gallium arsenide [F-43m], Be on Ga's site at the Ga core of the Frank partial of vacancy type, Burgers vector 1/3⟨111⟩, line along ⟨110⟩, fault plane (111), lowest core structure found, one defect per 16.0 Å of line | r2SCAN meta-GGA | distance from Be to its nearest atom (at the core, charge -1): 2.19 Å | Löwdin charge of Be (at the core, charge -1): 1.38 e | distance of its best site from the core's centre (charge -1): 2.4 Å | excess Voronoi volume of its best site in the clean core (charge -1): -3.2 %